{"formula": "trivalent Si center back-bonded to two Si atoms and one O atom near the Si(001)/HfO2 interface", "case": "0.4 Å into the Si from interface 1, the upper (001) face of Si against HfO2, total charge 0, reaction: Si• + HCl → Si-Cl + H", "xc": "RPBE", "remark": "one path at one site in one model; the released atom ends up bonded, not free; the path dips below its end; the products have a lower arrangement; not checked against measurements", "energy of the final state relative to the neutral dangling bond alone and HCl in the gas [eV]": 0.97}
{"formula": "threefold-coordinated Si atom with one dangling bond and three C neighbours, near the interface between Al2O3 and 4H-SiC(0001)", "case": "0.8 Å into the 4H-SiC from interface 1, the Si face, (0001), of 4H-SiC against Al2O3, total charge 0, reaction: Si• + HCl → Si-Cl + H", "xc": "HISS", "remark": "one path at one site in one model; the path dips below its end; not checked against measurements", "energy of the final state relative to the neutral dangling bond alone and HCl in the gas [eV]": 0.31}